formula  symmetry  system  theory  result
chalcopyrite ZnSiAs₂  -  -  PET-OMAD-S (machine-learned potential)  bulk modulus 71 GPa
ordered In₀.₂₅Al₀.₇₅P  R3m  -  HISS  theoretical widest DOS gap near the Fermi level E_F 2.125 eV; theoretical energy separation between the highest filled and lowest empty states 2.125 eV
Al1 Bi1 O4  Cmmm, no. 65  neutral antisite Al on the Bi sublattice, 24-atom supercell, elemental reference states  PBEsol  E_form -2.5 eV
CdNiC2O6  R-3  -  HSE06  theoretical widest DOS gap near the Fermi level E_F 5.191 eV; theoretical energy separation between the highest filled and lowest empty states 5.191 eV; highest spin moment of any atom 1.772 μB